Task: estimate the LAK result for tetragonal HfZrO4 in I41/a.
Answer: mixing energy relative to HfO2 and ZrO2 in the P42/nmc structure 0.652 meV/atom